First-principles data

r2SCAN run on amorphous InGaZnO4 (a-InGaZnO4), O atom (bonded to 1 Ga and 3 Zn; 2.96 Å from the defect) at an O vacancy holding one H (charge +1; as H on metal; the missing O was bonded to 2 In, 1 Ga and 1 Zn; nearest metals Ga at 1.7 Å, In at 2.4 Å, Zn at 2.6 Å, In at 2.8 Å and Zn at 3.2 Å) (remark: not checked against measurements; a learned potential made the glass; without the cell's charged background, about 0.2 eV higher per unit of positive charge; with the core hole its sign may differ) finished: initial-state O 1s binding-energy shift (relative to its element's mean in the defect-free film) = 0.41 eV, initial-state O 1s binding-energy shift (relative to the same atom without the defect) = -0.05 eV